Formula & Symmetry & System & Theory & Remark & Result \\
\hline
Rh$_{4}$Ni$_{5}$ & I4/mmm, no. 139 & (100) surface plane, 3.9 Å film & r²SCAN & - & mean nearest-neighbour (NN) spacing 2.449 Å; slab thickness d between the centres of the outermost atoms 2.486 Å; shortest interatomic distance 2.279 Å \\
Pt$_{4}$Pd$_{3}$Ni & C2/m, no. 12 & neutral Pd vacancy defect (next to 2 Ni, 2 Pd and 8 Pt), 32-atom cell & r²SCAN & - & mean outward relaxation of the nearest neighbours around the defect -0.059 Å; largest displacement of a host atom 0.100 Å \\
YSc$_{2}$Cu & Cmcm, no. 63 & (110) surface plane, 12.7 Å film & PET-OMAD-S (machine-learned potential) & - & specific surface energy 1.3 J/m^2 \\
Zr3Ti3GaBi2 & P-62m & - & r²SCAN & - & formation enthalpy -0.5 eV per atom \\
Zr$_{6}$PdIn & Pm$\bar{3}$, no. 200 & neutral Zr antisite on the In site, 32-atom cell, from the pure elements & r2SCAN+SOC & doubtful: it includes the strain energy of another functional's geometry & energy of formation 1.7 eV \\
TiV$_{2}$ & P6$_{3}$/mmc, no. 194 & (10$\bar{1}$0) surface plane, 13.0 Å film & r2SCAN+D3(BJ) & - & specific surface energy 2.6 J/m^2 \\
Co4NiCu & P3m1 & - & PET-OMat-S (machine-learned potential) & - & G$_{H}$ 82.81 GPa; Hill-averaged Young's modulus 213.2 GPa; elastic stiffness coefficient c$_{11}$ 294.3 GPa; elastic stiffness coefficient c$_{12}$ 123.5 GPa; elastic stiffness coefficient c$_{13}$ 85.96 GPa; elastic stiffness coefficient c$_{33}$ 323.4 GPa \\
KNaPH & P3m1, no. 156 & (11$\bar{2}$0) surface plane, 14.9 Å film & HSE & - & specific surface energy 0.3 J/m^2 \\
Zr$_{10}$FeSb$_{5}$ & C2, no. 5 & neutral Sb vacancy defect (next to 2 Fe and 8 Zr), 32-atom cell & GGA-PBEsol & - & density of states within about 0.4 eV of the Fermi energy 0.940 states/eV per atom; highest spin magnetic moment among all atomic sites 0.000 Bohr magnetons \\
Y3RhAl3Ge2 & P-62m & - & GGA-PBEsol & - & density of states within about 0.4 eV of the Fermi energy 0.301 states/eV per atom \\
Ge$_{3}$SnSi$_{4}$ & Cm, no. 8 & - & GGA-PBEsol & - & enthalpy of mixing ΔH$_{mix}$ from the I$\bar{4}$2m end members Ge$_{3}$Si$_{5}$ and Ge$_{3}$Sn$_{5}$ 26.91 meV/atom \\
BaMg2Au & R3m & - & TM & - & density of states within about 0.4 eV of the Fermi energy 0.733 states/eV per atom \\
Ti$_{2}$Pt$_{3}$ & Cmcm, no. 63 & - & r2SCAN+SOC & - & density of states within about 0.2 eV of the Fermi energy 0.587 states/eV per atom \\
La$_{2}$MnIr$_{3}$ & R$\bar{3}$m, no. 166 & neutral Ir vacancy defect, 24-atom cell & PBEsol+DMFT & - & largest persistent d-electron local moment in the paramagnet 3.456 Bohr magnetons; maximum equal-time d-shell moment 3.649 Bohr magnetons \\
U$_{2}$SbN$_{2}$ & I4/mmm, no. 139 & (100) surface plane, 7.6 Å film & PBEsol+D3(BJ)-ATM & - & work function 3.6 eV \\
Ge$_{3}$Si$_{2}$ & I$\bar{4}$m2, no. 119 & neutral Si vacancy defect (site 2 of 2), 30-atom cell, Si-rich & GGA-PBEsol & - & energy of formation 2.6 eV \\
La3HfSb5 & P63/mcm & Zr substituting for La, 1 in 12 & GGA-PBEsol & - & substitution energy 1.9 eV \\
Ba$_{2}$ScIrO$_{6}$ & Fm$\bar{3}$m, no. 225 & neutral native Ba interstitial, 30-atom cell & r2SCAN+rVV10 & - & density of states within about 0.4 eV of the Fermi energy 0.244 states/eV per atom; spin polarisation near the Fermi level -72.33 %; net spin magnetisation per cell 3.997 Bohr magnetons; highest spin magnetic moment among all atomic sites 0.858 Bohr magnetons \\
FePd$_{4}$Co$_{3}$Pt & Cm, no. 8 & - & MACE-MPA-0 (machine-learned potential) & - & B$_{0}$ 183 GPa \\
Nb$_{3}$B$_{4}$ & C2/m, no. 12 & - & HSE & - & density of states within about 0.4 eV of the Fermi energy 0.249 states/eV per atom \\
Ti$_{4}$BN$_{2}$ & Cmcm, no. 63 & substitutional C impurity at the B site, 1 in 6 & r2SCAN+D3(BJ)-ATM & - & density of states within about 0.4 eV of the Fermi energy 0.412 states/eV per atom \\
Cs$_{2}$FeNiC$_{6}$N$_{6}$ & Fm$\bar{3}$m, no. 225 & neutral N antisite on the C site, 32-atom cell, from the pure elements & GGA-PBEsol & - & energy of formation 0.6 eV \\
CoCu$_{3}$Al$_{6}$ & P3m1, no. 156 & substitutional Si impurity at the Al site (site 6 of 6), 1 in 18 & WC & - & density of states within about 0.4 eV of the Fermi energy 0.235 states/eV per atom \\
CaRuGa$_{2}$ & Pnma, no. 62 & (100) surface plane, 11.0 Å film & HSE & doubtful & work function 4.1 eV \\
Ag$_{3}$Te & C2/m, no. 12 & - & GGA-PBEsol & - & lattice constant a 6.025 Å; lattice constant b 6.025 Å; c 9.012 Å \\
PtPdZn$_{4}$ & - & thin film exposing the (100) face, about 8 Å thick (on the ordered crystal's own axes), with Cd for the outermost Zn & HSE & - & work function 3.5 eV \\
AuCu3Sn4 & P-3m1 & (10-10) surface, 7.2 Å film & r²SCAN & doubtful & density of states within about 0.2 eV of the Fermi energy 0.502 states/eV per atom \\
Sn$_{3}$S$_{4}$Se$_{2}$ & C2/m, no. 12 & - & rev-vdW-DF2 & - & formation enthalpy -0.5 eV per atom \\
AuAg2Sn & P4/mmm & In substituting for Sn, 1 in 8 & r²SCAN & - & lattice constant a 4.142 Å; c 4.388 Å; ⟨d⟩ from the doped site to its 12 NNs 2.972 Å; lattice volume change on a per-atom basis -0.363 % \\
PdSnS & Pca2$_{1}$, no. 29 & neutral Sn antisite on the Pd site, 24-atom cell, from the pure elements & GGA-PBEsol & - & energy of formation 2.0 eV \\
Ta2Co3Sn & P63/mmc & (10-10) surface, 12.9 Å film & vdW-DF3-opt2 & - & work function 4.7 eV \\
VB$_{3}$ & C2/m, no. 12 & neutral B vacancy defect (7-fold site), 24-atom cell, V-rich & rMS-RPBEl & doubtful: it includes the strain energy of another functional's geometry & energy of formation 2.0 eV \\